LuB₃C₃ in P6̄2m by DFT (r2SCAN) → volume 11 Å³/atom
Rh-In-Al compound Rh₄In₃Al in P2/m by DFT (r2SCAN) → energy of formation -0.6 eV/atom
CuAl₂O₄H in R3̄m by r2SCAN+U → mean surface energy of the equilibrium shape 0.90 J/m², share of the equilibrium shape on its main form of face 41 %, flatness of the equilibrium shape 1.58, elongation of the equilibrium shape 1, sphericity of the equilibrium shape 0.83, formation energy of a 5 nm particle -2.389 eV per atom
Ac₂CuO₄ (actinium copper oxide) in P4/nmm by DFT (r2SCAN) → energy of formation -2.8 eV/atom
BiCu₁₆Zn₇AlGe₇S₃₂ in Cm by B3LYP → volume 20 Å³/atom
Ru-Ir-Zn compound RuIr₂Zn₉ in P6₃/mmc, (0001) slab by the study of adsorption in HSE06 (starting from r2SCAN's structures) → adsorption energy of C by HSE06 4.23 eV, adsorption energy of CH3 by HSE06 0.91 eV, adsorption energy of C less that of CH3 by HSE06 3.32 eV
magnesium bismuthate in Pbcn by DFT (r2SCAN) → volume 12 Å³/atom
(001)-oriented Cs₂C₁₄Te₃ surface in P1̄ by r2SCAN+rVV10 → work function 3.7 eV
Cs₂NaGdH₄F₂ in Imm2 by r2SCAN+rVV10 → calculated band gap 3.4 eV
Mg₆B₁₄O₂₅(PO₄)Cl in F23 by DFT (r2SCAN) → mean surface energy of the equilibrium shape 0.99 J/m², flatness of the equilibrium shape 1, elongation of the equilibrium shape 1, sphericity of the equilibrium shape 0.90, formation energy of a 5 nm particle -2.619 eV per atom
(110)-oriented ZnBe(CN₂)₂ surface in I2₁2₁2₁ by DFT (r2SCAN) → surface energy 0.4 J/m2
RuIr₄Pd₂Hg₂CdGa₆ in Pmm2 by DFT (r2SCAN) → energy of formation -0.4 eV/atom
KCa₆O₆(O₂) in P2₁/c by r2SCAN+U (remark: the magnetic order is undecided) → net moment 0.1 μB/atom
LiCu₅As₂Se₈ in P4̄ by DFT (r2SCAN) → shear modulus 24 GPa, Young's modulus 63 GPa
Ti₇Pt₂C₆ (titanium platinum carbide) in P3̄m1 by DFT (r2SCAN) → net moment 0.0 μB/atom
Nb₁₆N₁₇ (niobium nitride) in I4̄m2 by DFT-PBEsol → net moment 0.0 μB/atom